Simulation summary

Compound	Space group	Case	Functional	Remark	Surface energy γ [J m-2]	experiment
YCo2Ga2	I4/mmm	(100) surface, 8.0 Å film	LDA	doubtful: it includes the strain energy of another functional's geometry	2.0	-
Cd2OS	Cmc21	(110) surface, 10.5 Å film	PET-MAD-S 1.6 (machine-learned potential)	doubtful: the cells may differ in a second way, such as a distortion that only some of them made, so their differences needn't come from the stated change	0.6	-
Zn₂HgCdTe₄(010)	Cm, #8	4.4 Å thick	HSE06	-	0.1	-
Al₂Ir₃Mn(10-10)	P-3m1, #164	3.7 Å thick	MACE-MPA-0 (machine-learned potential)	-	2.3	-
Ti3Pd2	P4/mmm	(110) surface, 8.0 Å film	PBEsol	-	2.0	-
Sc3C	R-3m	(11-20) surface, 6.5 Å film	HSE06	doubtful: it includes the strain energy of another functional's geometry	1.5	-
AgCaSr(001)	C2/m, #12	14.5 Å thick	r2SCAN+SOC	-	0.6	-
In2Te	C2/m	(001) surface, 12.4 Å film	mBEEF	doubtful: it includes the strain energy of another functional's geometry	-0.2	-
Hg₂Rb₄O(110)	C2/m, #12	12.3 Å thick	r²SCAN	-	0.2	-
Pt₈Sb(100)	I4/mmm, #139	8.4 Å thick	PBEsol	-	2.1	-
Zn₂CdO₃(100)	I-4m2, #119	5.0 Å thick	r²SCAN	-	1.1	-
post-perovskite SnCaO₃(110)	-	6.0 Å thick	PBEsol	-	1.3	-
InAuHf(001)	Cmcm, #63	8.4 Å thick	HSE06	doubtful: it includes the strain energy of another functional's geometry	1.4	-
stishovite (SiO₂)	P4₂/mnm, #136	(100) surface plane, 10.5 Å thick	non-SCC DFTB (tight binding)	-	0.9	SiO2 (phase not stated): mean surface energy 0.287 J/m² (surface free energy in vacuo)
inverse Heusler CoMn₂Ge(110)	F-43m, #216	4.0 Å thick	r²SCAN	doubtful: it includes the strain energy of another functional's geometry	0.9	-
PdCo₂La₆(11-20)	P-31m, #162	10.4 Å thick	PBEsol	-	0.9	-